Calculated properties

A Ti_Al-H_i pair in wurtzite aluminium nitride (P6_3mc) (charge -2, spin 1, about Cs symmetry, nucleus: Ti with 1 H at 1.76 Å and 4 N at 2.11 to 2.19 Å, part of the defect and with the most spin) was studied in HSE (remark: not checked against measurements), where its ⁴⁷Ti quadrupolar coupling constant equals -35.7 MHz and its nuclear quadrupole coupling asymmetry η equals 0.36.

Within r2SCAN+rVV10//rev-vdW-DF2, the reaction CH3C(O)2CHC(CH)O* → CH3C(O)2CHC(C)O* + H* on Rh(100) (remark: not checked against measurements) is found to have a reaction energy with each species adsorbed separately of -0.11 eV.

Cs single atom on freestanding 1H-MoS2 (monolayer) with a 21.8° tilt grain boundary of 5-7 dislocation cores and S-S bonds (transition state for permeation through the layer) was studied in r2SCAN+rVV10, where its magnitude of z relative to the sheet midplane equals 0.00 Å, its Bader charge on the Cs atom equals 0.61 e, its minimum Cs–Mo distance equals 2.58 Å, its minimum Cs–S distance equals 2.83 Å and its deformation energy of the sheet equals 4.80 eV.

An In atom (bonded to 6 O; 2.75 Å from the defect) at an O vacancy (charge +2; the missing O was bonded to 4 In; nearest metals In at 1.8 Å, In at 2.3 Å, In at 2.5 Å, In at 2.8 Å and Ga at 3.5 Å) in a-InGaO (In:Ga = 2:1) was studied in HSE06 on r2SCAN geometries (remark: such values missed their lab check, which had only other elements; a learned potential made the glass; includes a lasting rearrangement of the glass), where its ¹¹⁵In quadrupolar coupling constant C_Q equals 151 MHz.

Within RPBE//r2SCAN+rVV10, the reaction F* + H* → HF(g) (recombinative desorption) at neighbouring atoms of two dimers in one row (Si-F and Ge-H) on otherwise clean Si(001)(2×1) (2.36 nm² supercell) (remark: not checked against measurements; the reference surface relaxed to a lower form) is found to have a reaction energy to the separated products of 1.76 eV, an energy of reaction to the adsorbed products, without desorption of 1.93 eV and a desorption energy of the gaseous byproduct of -0.17 eV.

Os_Al in α-aluminium oxide (R-3c) (charge -2, spin 1/2, about C1 symmetry, nucleus: O with 4 Al at 1.79 to 2.08 Å, 4.34 Å from the atom with the most spin) was studied in DD-PBE0 on HSE06 geometries (remark: this charge is never the stable one), where its isotropic ¹⁷O HFCC equals -6.42 MHz, its ¹⁷O anisotropic hfi parameter (A∥ − a)/2 equals -0.49 MHz, its ¹⁷O C_Q equals -2.29 MHz and its spin density integrated over the atom's Voronoi cell equals 0.003 electrons.

Within DLPNO-CCSD(T)/CBS//B3LYP-D4 plus ωB97M-V/SMD solvation, the aqueous reaction H3PO4 + Al(OH)2(PH2)(H2O) → P(O)(OH)2(OAl(OH)2(H2O)) + PH3 (undissociated molecules at 1 mol/L in pure water, no explicit solvent) (remark: checked against only a few measurements) is found to have a reaction Gibbs energy Δ_rG at 25 °C of -132.4 kJ/mol.

Within RPBE, migration of zinc in the plane of the coincidence interface between Rh(111) and the Ti-terminated (111) face of TiN (16:13 lattice match, 13.9° rotation, strains of -0.4% and -0.4% in TiN) (remark: the same calculation in r2SCAN missed its lab check; an idealized interface; metastable, as the host can rebuild around the defect) is found to have a vacancy-mediated migration barrier of substitutional Zn on Rh sites along [-101], as an Zn–vacancy pair of 1.65 eV and a vacancy-mediated migration barrier of substitutional Zn on Rh sites along [1-21], as an Zn–vacancy pair of 1.65 eV.

Within RPBE, Ir_Nb in body-centered cubic niobium metal (remark: the same calculation in PBEsol missed its lab check) is found to have an isotropic elastic dipole (positive for lattice expansion) of -5.8 eV.

An O atom (of a hydroxyl; neighbours Zn at 1.99 Å (which has 4 O), Zn at 1.99 Å (4 O), Zn at 1.99 Å (4 O); H at 1.033 Å; 1.03 Å from the defect) at interstitial H (charge +1; as a hydroxyl; nearest metals Zn at 2.4 Å, Zn at 2.4 Å, Zn at 2.5 Å, Zn at 2.5 Å and In at 3.0 Å) in amorphous In-Zn oxide (In:Zn = 1:3) was studied in LAK on r2SCAN geometries (remark: such values missed their lab check; a learned potential made the glass; includes a lasting rearrangement of the glass; the sign means little, as η is near 1), where its C_Q (e²qQ/h) of ¹⁷O equals -2.60 MHz and its asymmetry parameter of the nuclear quadrupole interaction equals 0.96.

Within r2SCAN on HSE06 geometries, a Cl_O-N_O pair in baddeleyite (zirconium oxide) (charge +3, spin 1/2, on the O site with 3 Zr at a mean 2.09 Å and the O site with 3 Zr at a mean 2.09 Å, about C1 symmetry, nucleus: Zr with 6 O at 2.07 to 2.34 Å and 1 N at 2.26 Å, 2.26 Å from the atom with the most spin) (remark: the isotropic part lacks core polarization; in a test radical the isotropic part was over 25% off the all-electron value) is found to have an axial hyperfine parameter b of ⁹¹Zr (defined by A∥ = a + 2b) of -0.80 MHz.

Within rev-vdW-DF2, an ordered monolayer of the phosphonic acid C12H11O3P (R-PO(OH)2 → RPO3H* + ½ H2, R = biphenyl-4-yl) on bare Ta(110) surface (molecular coverage 4.35 nm⁻², 2 per periodic cell) is found to have an average number of bonds anchoring the adsorbate to the surface of 3 per molecule and a mean bond length between adsorbate O and surface Ta of 2.30 Å.